compound & case & functional & remark & result \\
\hline
α-cristobalite SiO2(101) surface with 4.9 single silanol groups per nm² & O atom (in C4H10AlO3; bonded to 2 O) of the adsorbed product of the step O-AlEt2* + O3 → O-AlEt(CH2CH2-OOOH)* (earlier: AlEt3 monomer binds at O-H and loses Et as C2H6), coverage = 0.61/nm2 & HSE06 ΔSCF on r2SCAN+rVV10 geometries & its lab check passed, but had no case like this; the product may have lower forms; less sure, as electrons probably drifted into a level that the hole pulls down & binding energy Eb of the oxygen 1s level with respect to the vacuum level of the surface without adsorbates (calibrated to one measured line) 540.23 eV; binding energy offset of the oxygen 1s photoemission peak from the substrate's own peak 2.28 eV \\
hydroxylated m-HfO2(-111) with terminal and bridging OH coverages of 2.3 and 2.3 nm⁻² & surface O atom (bonded to 3 Hf, and to Zr of the adsorbate; 1.4 Å below the adsorbate-free surface's top heavy atom) beside the adsorbed product of the step O-H* + O-Zr(NMe2)3* → (O)2Zr(NMe2)2* + HNMe2 (earlier: Zr(NMe2)4 binds at O-H and loses NMe2 as HNMe2), coverage = 0.76/nm2 & r2SCAN ΔSCF on r2SCAN+rVV10 geometries & its lab check passed, but had no case like this; the product may have lower forms & binding energy Eb of the oxygen 1s level with respect to the vacuum level of the surface without adsorbates (calibrated to one measured line) 534.80 eV; binding energy offset of the oxygen 1s photoemission peak from the substrate's own peak -0.41 eV; ΔBE_initial(O 1s) vs. substrate peak -0.34 eV; final-state (screening) contribution to the O 1s binding energy shift from the substrate line -0.07 eV \\
hydroxylated α-Al2O3(0001) (15.3 bridging OH/nm²) & surface O atom (bonded to 2 Al, and to Al of the adsorbate; 0.1 Å below the adsorbate-free surface's top heavy atom; one of 2 alike) beside the adsorbed product of the step O-H* + O-AlMe(OiPr)* → (O)2Al(OiPr)* + CH4 (earlier: AlMe2(OiPr) monomer binds at O-H and loses Me as CH4), coverage = 0.73/nm2 & PBEsol ΔSCF on r2SCAN+rVV10 geometries & its lab check passed, but had no case like this; the product may have lower forms & binding energy Eb of the oxygen 1s level with respect to the vacuum level of the surface without adsorbates (calibrated to one measured line) 534.10 eV; binding energy offset of the oxygen 1s photoemission peak from the substrate's own peak -0.24 eV \\
clean Mo(110) & O atom (bonded to C, and to 3 Mo of the surface) of intact adsorbed 2,2,6,6-tetramethyl-3,5-heptanedione (enol), coverage = 0.65/nm2 & RPBE ΔSCF on r2SCAN+rVV10 geometries & its lab check passed, but had no case like this & O 1s binding energy (referenced to the Fermi level, calibrated to one measured line) 531.54 eV \\
clean Al(111) & O atom (in O3Ru; bonded to Ru) of reacted RuO4 (split into O3Ru (on Al) and O (on Al)), coverage = 0.91/nm2 & RPBE ΔSCF on r2SCAN+rVV10 geometries & its lab check passed, but had no case like this; other products may be lower & O 1s binding energy (referenced to the Fermi level, calibrated to one measured line) 529.49 eV \\
hydroxylated (0001) slab of hexagonal La2O3 (OH coverage: 10.0 nm⁻²) & surface O atom (bonded to 3 La, and to Zr of the adsorbate; 0.1 Å below the adsorbate-free surface's top heavy atom) beside the adsorbed product of the step O-H* + O-Zr(C5H5)(NMe2)2* → (O)2Zr(C5H5)(NMe2)* + HNMe2 (earlier: ZrCp(NMe2)3 binds at O-H and loses NMe2 as HNMe2), coverage = 0.83/nm2 & HSE06 ΔSCF on r2SCAN+rVV10 geometries & its lab check passed, but had no case like this; one of several forms of this termination; the surface is metastable, as it has a lower form; the product may have lower forms; a little less sure, as it converged slowly & binding energy Eb of the oxygen 1s level with respect to the vacuum level of the surface without adsorbates (calibrated to one measured line) 532.56 eV \\
clean m-ZrO2(-111) & surface O atom (bonded to 2 Zr, and to Si of the adsorbate; 0.2 Å above the adsorbate-free surface's top heavy atom) beside reacted SiH3Cl (split into SiH3 (on O) and Cl (on Zr)), coverage = 0.75/nm2 & HSE06 ΔSCF on r2SCAN+rVV10 geometries & its lab check passed, but had no case like this; other products may be lower & binding energy Eb of the oxygen 1s level with respect to the vacuum level of the surface without adsorbates (calibrated to one measured line) 536.20 eV; binding energy offset of the oxygen 1s photoemission peak from the substrate's own peak 1.02 eV \\
clean rutile TiO2(110) surface & O atom (in ClMoO2; bonded to Mo, and to Ti of the surface) of reacted MoO2Cl2 (split into ClMoO2 (on O and Ti) and Cl (on Ti)), coverage = 0.87/nm2 & r2SCAN ΔSCF on r2SCAN+rVV10 geometries & its lab check passed, but had no case like this; other products may be lower & binding energy Eb of the oxygen 1s level with respect to the vacuum level of the surface without adsorbates (calibrated to one measured line) 536.94 eV; binding energy offset of the oxygen 1s photoemission peak from the substrate's own peak 0.88 eV; ΔBE_initial(O 1s) vs. substrate peak 0.58 eV; final-state (screening) contribution to the O 1s binding energy shift from the substrate line 0.30 eV \\